DFT results

Compound	Case	Functional	Remark	Result
Mo(OH)Cl4* + H* → MoCl4* + H2O* reaction on the tetragonal polymorph of MoSi2, (110) surface, Mo/Si-terminated	-	r²SCAN+rVV10//rev-vdW-DF2	this method puts whole depositions too far uphill	reaction energy at infinite separation of the adsorbed species -0.10 eV
F-covered monoclinic HfO2(-111), 18.3 F atoms/nm²	ligand transfer F* + CH3COOH → CH3COO* + HF, which hands CH3COO to a top Hf atom (originally bonded to 5 F and 3 O), 1.31 nm² surface cell	HSE06-D3(BJ)//r²SCAN+rVV10	not checked against measurements; other bonds change too; the ligand ends on another atom; the starting site has a lower form; the surface is metastable, as it has a lower form	energy of reaction between the separated reactants and the separated products -0.75 eV
glassy In2O3	reaction In-O + HCl → In-Cl + H-O of one molecule with one In-O bond, one bond selected for low product energy, r = 2.02 Å, CN(attacked In) = 5 O, CN(leaving O) = 3 In, angles to the bond at the leaving atom 91° and 119°	r²SCAN+rVV10	this method missed its lab check on reaction energies; a learned potential made the glass; other bonds change too; the search is unsure in glasses with a metal; the molecule falls apart with no barrier; the attacked bond doesn't fully break	product-state energy with the free molecule plus empty glass as the zero of energy (negative = more stable) -0.66 eV
elementary step SiH2I2* → SiHI2* + H* on the Co/Si-terminated CoSi(100) surface precovered by 0.6 iPr-dad nm⁻²	1.56 nm² cell, iPr-dad: 1,4-diisopropyl-1,4-diazabutadiene	r²SCAN+rVV10//rev-vdW-DF2	not checked against measurements; an adsorbed state may be short-lived; it may split as it lands; the slab's lower magnetic state isn't used	reaction energy at infinite separation of the adsorbed species -0.31 eV
Si3N4 (amorphous, surface NH2: 4.3 nm⁻², surface NH: 4.3 nm⁻²)	etch step (*N)2(*NH)Si(OH) + H2O(g) → (*N)2Si(OH)2···*NH2 (H2O adding across the Si-N back bond (to *NH)), Si bound before reaction to one O (1.64 Å) and three N (1.71, 1.79 and 1.86 Å), 1.16 nm² in-plane cell	HSE06-D3(BJ)//r²SCAN+rVV10	not checked against measurements; its edge-sharing tetrahedra may be unusually reactive; one patch of a glass that a learned potential made; one site of one small amorphous model; other bonds change too; the surface is metastable, as it has a lower form	E_rxn (product minus isolated reactants) -1.08 eV
the reaction Me-amd* → CH3NC(CH3)NCH2* + H* on Al-terminated NiAl(100)	Me-amd: N,N'-dimethylacetamidinate	rev-vdW-DF2	not checked against measurements	reaction energy at infinite separation of the adsorbed species -0.22 eV
the reaction CHOH* → CH* + OH* on Hf/N-terminated HfN(100)	-	rev-vdW-DF2	not checked against measurements	reaction energy at infinite separation of the adsorbed species -1.52 eV
elementary step SiH3Cl* → SiH3* + Cl* on the Si-precovered (15.8 per nm²) Si-terminated PtSi(011) surface, axes b < a < c	surface cell area 1.58 nm²	optB88-vdW//rev-vdW-DF2	not checked against measurements; the surface itself rearranges; the layer rearranges into a lower form than its reference; the search may have missed a lower arrangement of the layer	reaction energy at infinite separation of the adsorbed species -1.48 eV
glassy InGaZnO4	reaction Zn-O + HCl → Zn-Cl + H-O of one molecule with one Zn-O bond, one representative 2.01 Å bond forming angles of 107°, 118° and 127° at O, with 4 O ligands on the attacked Zn and 2 Zn and 2 In on the leaving O	PBE0-D3(BJ) on r²SCAN+rVV10 geometries	the same calculation in r2SCAN+rVV10 missed its lab check on reaction energies; a learned potential made the glass; other bonds change too; the search is unsure in glasses with a metal; the molecule falls apart with no barrier; includes a lasting rearrangement of the glass	product-state energy with the free molecule plus empty glass as the zero of energy (negative = more stable) 0.23 eV
bare C-type (bixbyite) Y2O3(111)	etch step Br2(g) → Br (on 1 O) + Br (on 3 Y) (Br2 breaking its Br-Br bond), 1.94 nm² surface cell	HSE06-D3(BJ)//r²SCAN+rVV10	not checked against measurements	E_rxn (product minus isolated reactants) -2.22 eV
the reaction CH3Br* → CH3* + Br* on W(110)	-	RPBE//rev-vdW-DF2	not checked against measurements	reaction energy at infinite separation of the adsorbed species -2.09 eV
glassy LaAlO3	reaction La-O + CH3OH → La-OCH3 + H-O of one molecule with one La-O bond, single representative site, r(La–O) = 2.33 Å, 7 O on the attacked La, 1 Al + 2 La on the leaving O, angles to the bond 98°/131°	r²SCAN+rVV10	this method missed its lab check on reaction energies; a learned potential made the glass; other bonds change too; the search is unsure in glasses with a metal; the attacked bond doesn't fully break; includes a lasting rearrangement of the glass	product-state energy with the free molecule plus empty glass as the zero of energy (negative = more stable) 1.11 eV
dissociation of adsorbed CHCHCC into adsorbed C2H2 and C2 on the Al-terminated Ni2Al3(10-11) surface	-	RPBE//rev-vdW-DF2	not checked against measurements	reaction energy at infinite separation of the adsorbed species 0.45 eV
bare m-ZrO2(-111)	reaction ZnEt* → Zn* + Et* (further dissociation; following ZnEt2 → ZnEt* + Et*; the grafted Zn is bonded to one O of the surface), 1.33 nm² surface cell	r²SCAN+rVV10	not checked against measurements	net energy change on reaction, ΔE 2.13 eV
dimer-reconstructed Ge(100)-(2×1) surface with each dimer atom capped by one F	etch step (*Ge)2GeF2 + Cl(g) → (*Ge)GeClF2 + *Ge• (Cl• breaking the Ge-Ge back bond; once the site has reacted with 1 F2), 1.28 nm² surface cell	r²SCAN+rVV10	not checked against measurements; without the halogen atom's spin-orbit coupling	lowest reaction energy found among the sites, separated reactants to product -1.86 eV
Cp–SiI3 bond breaking, cyclo[CH(SiI3)CHCHCHCH]* → (Cp)* + SiI3*, on Si/Ti-terminated C54 TiSi2 (131) (lattice parameters a < b < c)	-	rev-vdW-DF2	not checked against measurements	reaction energy at infinite separation of the adsorbed species -2.49 eV